Calculated properties

Q: What does DD-r²SCAN give for a titanium-on-germanium substitution (Ti_Ge) in argutite (GeO2) (lowest-energy configuration for each charge state) (remark: not checked against measurements)?
A: The minimum principal component of the elastic dipole tensor for q = 0 (positive = expansive) is 4.9 eV, the middle principal value of the elastic dipole tensor Pij at q = 0 (positive = expands the crystal) is 6.5 eV and the largest principal value of the elastic dipole tensor in charge state 0 (positive for lattice expansion) is 7.7 eV.

Task: estimate the RPBE on rescaled r²SCAN geometries result for an interstitial oxygen atom (O_i) in Zr (P6_3/mmc) (ground-state site, O–Zr coordination number 6, oxygen uptake from H2O with H2 evolution) (remark: the same calculation in r2SCAN missed its lab check on heats of solution).
Answer: heat of solution without zero-point correction -2.70 eV and E_sol incl. r2SCAN ZPE -2.92 eV